- tetragonal Ti2Mn2CoIrGe2 [P-4m2]: r²SCAN heat of formation -0.40 eV per atom
- tetragonal FePt12Sn3 [P4/mmm]: r²SCAN heat of formation -0.36 eV per atom
- orthorhombic Na2Pd(NO2)4 [Pna2_1]: r²SCAN elastic constant C44 15.4 GPa, elastic constant C55 15.8 GPa, elastic constant C66 10.5 GPa
- Mg2Ir5AlB2 [P4/mbm]: r²SCAN DOS(E_F) 0.25 per eV per atom
- orthorhombic Na3Ba7Pd2 [Cmmm]: r²SCAN real part of the relative permittivity at 633 nm -5.7, imaginary relative permittivity (2nk) at 633 nm 5.2
- Sr2SiN2 [Cmce]: r²SCAN n(Si 3p) per atom summed over filled states 2.0, normalized first moment of the occupied Si 3p projected density of states about E_F -3.78 eV, n(N 2p) per atom summed over filled states 4.6, normalized first moment of the occupied N 2p projected density of states about E_F -3.28 eV
- EuAsO2Br [P21/m]: r²SCAN ⟨V_Bader⟩(Eu) 19.6 Å3, ⟨V_Bader⟩(As) 16.8 Å3, ⟨V_Bader⟩(O) 14.1 Å3, ⟨V_Bader⟩(Br) 38.4 Å3
- rhombohedral Cs2Ca(SeO3)2 [R-3m]: r²SCAN m_n* parallel to the (001) plane 1.8 m_e, electron effective mass along c 5.3 m_e
- orthorhombic TaMnB3 [Cmcm]: r²SCAN volume per atom 8.9 A^3/atom
- tetragonal rubidium hexachlorotechnetate(IV) [I4/mmm]: r2SCAN+rVV10 avg. spin mag. moment per Tc (own + induced) 3 μB
- orthorhombic ZrTi5Zn6 [Immm]: r²SCAN DOS(E_F) 0.27 per eV per atom
- cubic double perovskite strontium zinc tungstate: HSE theoretical band gap 4.50 eV
- monoclinic Ba6IrN [C2/m]: r2SCAN+rVV10 elastic constant C11 36.1 GPa, elastic constant C12 7.0 GPa, elastic constant C13 14.9 GPa, elastic constant C22 18.0 GPa, elastic constant C23 5.4 GPa, elastic constant C33 36.3 GPa
- tetragonal Zr2MnPt [P4/mmm]: r²SCAN ⟨V_Bader⟩(Zr) 15.4 Å3, ⟨V_Bader⟩(Mn) 19.3 Å3, ⟨V_Bader⟩(Pt) 24.4 Å3
- Ca5Mg4Ag [P4/mmm]: r²SCAN imaginary part of the interband dielectric function at 0.5 eV 20, imaginary part of the interband dielectric function at 0.75 eV 6.2, imaginary part of the interband dielectric function at 1 eV 5.6, imaginary part of the interband dielectric function at 1.25 eV 9.7, imaginary part of the interband dielectric function at 1.5 eV 7.4, imaginary part of the interband dielectric function at 2 eV 7.9
- Sn2Se2S [Immm], 119Sn Mössbauer spectrum: r2SCAN+rVV10 isomeric shift of Sn referred to CaSnO3 or SnO2 2.57 mm/s, Sn quadrupole splitting -0.79 mm/s, principal EFG component V_zz at the Sn site 9.58 ×10²¹ V/m², η of the EFG at Sn 0.04
- hexagonal Sc6Zr2Ag [P-62m]: r²SCAN magnetic moment 0.15 μB per atom
- Fr2KV3F12 [R-3]: HSE highest V on-site moment magnitude within atom-centered spheres 1.51 μB
- rhombohedral Bi6UO12 [R-3]: r²SCAN energy separation ΔE to the next valence band 0.00 eV
- Ca3Mg3Zn [P21/m]: r²SCAN NN Mg–Mg separation 2.95 Å, d_NN(Mg–Zn) 2.97 Å, d_NN(Ca–Zn) 3.06 Å
- orthorhombic TiMnCo [Imma]: r²SCAN magnetic moment 1.01 μB per atom
- orthorhombic BaRhSn2 [Cmcm]: r²SCAN Ba 5d PDOS at E_F (states/eV/Ba atom) 0.35, Rh 4d PDOS at E_F (states/eV/Rh atom) 0.47, Sn 5s PDOS at E_F (states/eV/Sn atom) 0.040, Sn 5p PDOS at E_F (states/eV/Sn atom) 0.35
- NaTl2U3Se8 [R3m]: r2SCAN+rVV10 total spin moment (SOC included) 4.70 μB per formula unit
- orthorhombic Ba4CoNbO8 [Cmmm]: r2SCAN+U first-order pressure coefficient of the electronic gap -4.1 meV/GPa, theoretical band gap volume deformation potential 0.41 eV, theoretical direct-gap volume deformation potential a_V -0.04 eV, d ln M/d ln V 0.03, bulk modulus 101 GPa
- tetragonal TiNbPt6 [P4/mmm]: r²SCAN n(Ti 3d) per atom summed over filled states 2.7, normalized first moment of the occupied Ti 3d projected density of states about E_F -3.42 eV, n(Nb 4d) per atom summed over filled states 4.1, normalized first moment of the occupied Nb 4d projected density of states about E_F -4.18 eV, n(Pt 5d) per atom summed over filled states 8.9, normalized first moment of the occupied Pt 5d projected density of states about E_F -4.35 eV
- CaCo2(P2O7)2 [P1]: r2SCAN+U volume per atom 11.8 A^3/atom
- orthorhombic C7H7BrOS [P2_12_12_1]: r2SCAN+rVV10 n-type DOS effective mass 4.6 m_e, conduction-band effective DOS at 300 K 2.5e+20 cm⁻³, energy offset of the second conduction band from the first 0.00 eV, effective hole mass 11 m_e, density of states effective mass of holes 14 m_e, N_V (300 K) 1.3e+21 cm⁻³
- hexagonal Ti5Sb [P-62m]: r²SCAN DOS(E_F) 1.00 per eV per atom
- trigonal TiTa3Mn8 [P3m1]: r²SCAN (remark: metallic, and in good metals electrons carry most of the heat) K/G 0.95, P-wave velocity V_P 5.05 km/s, shear wave velocity 3.34 km/s, average sound velocity 3.65 km/s, Debye temperature (Θ_D) 449 K, minimum lattice thermal conductivity κ_min 1.1 W/(m·K)
- triclinic Ag5(BF4)2F4 [P-1]: r²SCAN Bader partial charge averaged over Ag sites 0.91 e, Bader partial charge averaged over B sites 2.51 e, Bader partial charge averaged over F sites -0.80 e
- triclinic C12H10Cd2N16 [P-1]: r2SCAN+rVV10 elastic constant C44 6.7 GPa, elastic constant C55 6.6 GPa, elastic constant C66 4.1 GPa, elastic constant C14 -0.1 GPa, elastic constant C15 3.9 GPa, elastic constant C16 0.5 GPa
- cubic YAg4In [F-43m]: r²SCAN heat of formation -0.25 eV per atom